First-principles data

DFT (r2SCAN) run on Ag₅La₄Pd₂ (P2/m), (100) surface, 22.1 Å thick layer finished: surface energy = 0.88 J/m²
WC run on Cl₆Cs₂Mn (Fm3̄m), (110) surface, 3.6 Å thick layer (remark: doubtful: it includes the strain energy of another functional's geometry) finished: surface energy = 0.16 J/m²
hybrid DFT (HSE06) run on Al₂CaO₄ (P2₁/m), (010) surface, 5.7 Å thick layer finished: surface energy = 1.02 J/m²
DFT (r2SCAN) run on GeNi₃Ta₂ (P6₃/mmc), (101̄0) surface, 8.4 Å thick layer finished: surface energy = 2.75 J/m²
SevenNet-0 (machine-learned potential) run on RuSbP (Pmn21), (110) surface, 10.6 Å film finished: surface energy = 0.53 J/m²
DFT (LDA) run on HgS₂Sn (P3̄m1), (112̄0) surface, 9.1 Å thick layer (remark: doubtful: it includes the strain energy of another functional's geometry) finished: surface energy = 0.46 J/m²
DFT (r2SCAN) run on BaF₆Si (Fm3̄m), (110) surface, 12.1 Å thick layer finished: surface energy = 0.51 J/m²
vdW-DF3-opt1 run on La2NSeF (C2/m), (010) surface, 8.1 Å film (remark: doubtful: it includes the strain energy of another functional's geometry) finished: surface energy = 0.97 J/m²
HISS run on Al₃TaTi₂ (Cmmm), (010) surface, 11.9 Å thick layer (remark: doubtful: it includes the strain energy of another functional's geometry) finished: surface energy = 1.87 J/m²
hybrid DFT (HSE06) run on Cu₂In₃Mg₃Rh (P6̄2m), (101̄0) surface, 19.7 Å thick layer (remark: doubtful: it includes the strain energy of another functional's geometry) finished: surface energy = 0.85 J/m²
HISS run on Ca₂O₄Si (C2/c), (001) surface, 14.9 Å thick layer (remark: doubtful: it includes the strain energy of another functional's geometry) finished: surface energy = 0.77 J/m²
hybrid DFT (HSE06) run on BiO₈Sc₂W (Cmmm), (010) surface, 6.9 Å thick layer (remark: doubtful: it includes the strain energy of another functional's geometry) finished: surface energy = 0.45 J/m²